the reaction SiCl2F* → SiCl2* + F* on Si-terminated CoSi2(111) was studied in rev-vdW-DF2 (remark: this method missed its lab check), where its E$_{TS}$ − E$_{IS}$, with the adsorbed reactant as initial state equals 0.59 eV.
the reaction W((CH3)3CN)(N(CH3)2)2* → W(N(CH3)2)2* + (CH3)3CN* on W(110) was studied in optB88-vdW//rev-vdW-DF2 (remark: the same calculation in rev-vdW-DF2 missed its lab check), where its E$_{TS}$ − E$_{IS}$, with the adsorbed reactant as initial state equals 1.00 eV.
Within rev-vdW-DF2, the reaction Al(dmap)Cl2* → AlCl2* + dmap* on Al/Ni-terminated NiAl(110) (dmap: 1-dimethylamino-2-propoxide) (remark: this method missed its lab check; an adsorbate has partly split; DFT didn't follow the whole path) is found to have an E$_{TS}$ − E$_{IS}$, with the adsorbed reactant as initial state of 1.25 eV.
Within rev-vdW-DF2, the surface reaction SiH$_3$OCH(CH$_2$N(CH$_3$)$_2$)(CH$_3$)(ads) → dmap(ads) + SiH$_3$(ads) on δ-Ni$_2$Si(100) (Ni termination, b < a < c) (dmap: 1-dimethylamino-2-propoxide) (remark: this method missed its lab check; it probably has a faster way to split) is found to have an E$_{TS}$ − E$_{IS}$, with the adsorbed reactant as initial state of 1.50 eV and an apparent activation energy relative to the gas-phase reactant of -1.59 eV.
Within rev-vdW-DF2, dissociation of adsorbed N$_2$H$_4$ into 2 adsorbed NH$_2$ on Mo(110) at an O precoverage of 8.0 nm⁻² (slab area 1.12 × 10⁻¹⁴ cm² per cell) (remark: this method missed its lab check on clean surfaces' barriers) is found to have an E$_{TS}$ − E$_{IS}$, with the adsorbed reactant as initial state of 0.56 eV, a reverse reaction barrier with respect to separately adsorbed products of 2.77 eV and a ΔE$_a$,app (covered − clean), with gas-phase reference states of 0.26 eV.
the NO(a) → N(a) + O(a) dissociation step on the Ni/Si-terminated NiSi(111) facet was studied in RPBE//rev-vdW-DF2, where its E$_{TS}$ − E$_{IS}$, with the adsorbed reactant as initial state equals 0.16 eV.
Within rev-vdW-DF2, HCN* → CN* + H* on Co/Si-terminated CoSi(100) (remark: this method missed its lab check) is found to have an E$_{TS}$ − E$_{IS}$, with the adsorbed reactant as initial state of 0.63 eV and an apparent activation energy relative to the gas-phase reactant of -0.63 eV.
Within optB88-vdW//rev-vdW-DF2, the fragmentation of surface-bound SiF into adsorbed F and Si atoms on the Si-terminated (011) facet of PtSi (Miller indices for b < a < c) (remark: the same calculation in rev-vdW-DF2 missed its lab check) is found to have an E$_{TS}$ − E$_{IS}$, with the adsorbed reactant as initial state of 0.76 eV.
Within rev-vdW-DF2, the reaction Ru(hfac)2* → Ru(CF3C(O)CC(CF3)O)(hfac)* + H* on Ru(0001) (hfac: hexafluoroacetylacetonate) (remark: this method missed its lab check) is found to have an E$_{TS}$ − E$_{IS}$, with the adsorbed reactant as initial state of 1.32 eV.
Within optB88-vdW//rev-vdW-DF2, *SiCl$_3$F → *SiCl$_3$ + *F on t-MoSi$_2$(112) (tetragonal phase, Si-terminated) (remark: the same calculation in rev-vdW-DF2 missed its lab check) is found to have an E$_{TS}$ − E$_{IS}$, with the adsorbed reactant as initial state of 1.11 eV and an apparent activation energy relative to the gas-phase reactant of 0.62 eV.
scission of surface-bound CH$_3$NH$_2$ into surface-bound CH$_3$ and NH$_2$ on the Al/Ir termination of IrAl(110) was studied in RPBE//rev-vdW-DF2, where its E$_{TS}$ − E$_{IS}$, with the adsorbed reactant as initial state equals 2.15 eV and its apparent activation energy relative to the gas-phase reactant equals 1.64 eV.
Within r2SCAN+rVV10//rev-vdW-DF2, NO* → N* + O* on the Si-terminated IrSi(011) surface (b < a < c setting) (remark: the same calculation in rev-vdW-DF2 missed its lab check) is found to have an E$_{TS}$ − E$_{IS}$, with the adsorbed reactant as initial state of 0.31 eV.
the surface reaction N$_2$H$_4$* → NH$_2$NH* + H* over Rh(111) in the presence of 1.3 adsorbed acac groups per nm² (1.57 nm² cell, acac: acetylacetonate) was studied in RPBE//rev-vdW-DF2, where its E$_{TS}$ − E$_{IS}$, with the adsorbed reactant as initial state equals 0.99 eV and its reverse reaction barrier with respect to separately adsorbed products equals 1.13 eV.
the reaction CH3CH* → CH2CH* + H* on Al-terminated Al3Ta(110) was studied in optB88-vdW//rev-vdW-DF2 (remark: the same calculation in rev-vdW-DF2 missed its lab check), where its E$_{TS}$ − E$_{IS}$, with the adsorbed reactant as initial state equals 1.28 eV.
Within r2SCAN+rVV10//rev-vdW-DF2, the reaction SiI2CH3* → CH3* + SiI2* on Cu(111) (remark: the same calculation in rev-vdW-DF2 missed its lab check; the barrier may be too low, as DFT didn't follow the whole path) is found to have an E$_{TS}$ − E$_{IS}$, with the adsorbed reactant as initial state of 1.45 eV.
Ti(CH$_3$CH(CH$_2$)CH$_3$)(CH$_3$)Cl$_2$(ad) → Ti(CH$_3$C(CH$_2$)CH$_3$)(CH$_3$)Cl$_2$(ad) + H(ad) (Al$_3$Ti(110) slab, Al termination) was studied in RPBE//rev-vdW-DF2 (remark: further bonds break past the saddle), where its E$_{TS}$ − E$_{IS}$, with the adsorbed reactant as initial state equals 0.92 eV.
Within r2SCAN+rVV10//rev-vdW-DF2, COH(a) → OH(a) + C(a), Ti$_5$Si$_3$(0001), Si/Ti termination (remark: the same calculation in rev-vdW-DF2 missed its lab check; run without spin, with rev-vdW-DF2's change with spin added; the program warned about an electronic state) is found to have an E$_{TS}$ − E$_{IS}$, with the adsorbed reactant as initial state of 0.50 eV.
Within optB88-vdW//rev-vdW-DF2, loss of one H atom from adsorbed CH$_3$CHCH$_2$ to the surface, forming CH$_3$CHCH* and H*, on Si-terminated TaSi$_2$(10$\bar{1}$2) (remark: the same calculation in rev-vdW-DF2 missed its lab check) is found to have an E$_{TS}$ − E$_{IS}$, with the adsorbed reactant as initial state of 0.76 eV and an apparent activation energy relative to the gas-phase reactant of -0.23 eV.
the reaction H2* → 2 H* on Si-terminated C54-TiSi2(111) was studied in optB88-vdW//rev-vdW-DF2 (remark: the same calculation in rev-vdW-DF2 missed its lab check; DFT didn't follow the whole path), where its E$_{TS}$ − E$_{IS}$, with the adsorbed reactant as initial state equals 0.32 eV and its apparent activation energy relative to the gas-phase reactant equals 0.25 eV.
loss of one F atom from adsorbed PF$_2$ to the surface, forming PF* and F*, on Si-terminated Mo$_3$Si(110) was studied in optB88-vdW//rev-vdW-DF2 (remark: the same calculation in rev-vdW-DF2 missed its lab check), where its E$_{TS}$ − E$_{IS}$, with the adsorbed reactant as initial state equals 0.33 eV.
the reaction Al(CH3)2Cl* → Al(CH3)Cl* + CH3* on Al/Co-terminated CoAl(110) precovered with 1.9 (EtCp) per nm² (slab area 1.6 × 10⁻¹⁴ cm² per cell) was studied in r2SCAN+rVV10//rev-vdW-DF2 (remark: the same calculation in rev-vdW-DF2 missed its lab check on clean surfaces' barriers; the program warned about an electronic state; it may split as it lands; the slab's lower magnetic state isn't used), where its E$_{TS}$ − E$_{IS}$, with the adsorbed reactant as initial state equals 0.29 eV.
Within r2SCAN+rVV10//rev-vdW-DF2, CH$_3$C(CH$_2$)OH* dissociation to CH$_3$C(CH)OH* + H* at the (111) surface of iridium (remark: the same calculation in rev-vdW-DF2 missed its lab check) is found to have an E$_{TS}$ − E$_{IS}$, with the adsorbed reactant as initial state of 0.51 eV and an apparent activation energy relative to the gas-phase reactant of -1.38 eV.
Within optB88-vdW//rev-vdW-DF2, the reaction Ru(EtCp)* → Ru* + (EtCp)* on Ru/Si-terminated CsCl-type RuSi(110) (remark: the same calculation in rev-vdW-DF2 missed its lab check) is found to have an E$_{TS}$ − E$_{IS}$, with the adsorbed reactant as initial state of 2.25 eV.